Benchmark for LiGe (I41/amd)

Lattice constant a. Calculations give 4.016 Å with PBEsol. Experiment gives 4.053 Å (high-pressure phase, powder).

Lattice constant c. Calculations give 22.87 Å with PBEsol. Experiment gives 23.282 Å (high-pressure phase, powder).